{"formula": "Si(100)-(2×1) with one NH2 and one H per dimer, all NH2 on the same side of the dimer row", "case": "reaction N-H* + HfCl4 → N-HfCl3* + HCl (first ligand exchange), 1.18 nm² cell", "xc": "transition-state theory on r2SCAN+rVV10", "remark": "this method missed its lab check on barriers; a higher saddle may lie on the way; the products lie above the transition state", "decadic logarithm of the rate per available site in 1/s, from the gas phase over the barrier, at 1 Torr and 400 °C": 3.8, "log10 of the rate constant in s⁻¹ from the adsorbed state at 100 °C": -2.1, "log10 of the rate constant in s⁻¹ from the adsorbed state at 200 °C": 1.1, "log10 of the rate constant in s⁻¹ from the adsorbed state at 300 °C": 3.1, "log10 of the rate constant in s⁻¹ from the adsorbed state at 400 °C": 4.6}